Simulation summary

1. m-hafnia: SevenNet-l3i5 (machine-learned potential) formation energy -3.56 eV/atom [experiment: formation enthalpy -1144.7 kJ/mol (monoclinic, 298 K)]